First-principles data

Al3As2Sb (Imm2), -2% biaxial strain in the (001) plane; PBEsol (remark: doubtful); total (electronic + ionic) dielectric constant 12.3
In2AlN3 (P-3m1); PBE (remark: doubtful); total (electronic + ionic) dielectric constant 39.2
GaN (gallium(III) nitride); LDA; total (electronic + ionic) dielectric constant 10.0 [experiment: static permittivity 8.9 (wurtzite)]
SrMg2N2 (P4mm), -0.5% uniaxial strain along [100]; PBEsol; total (electronic + ionic) dielectric constant 22.7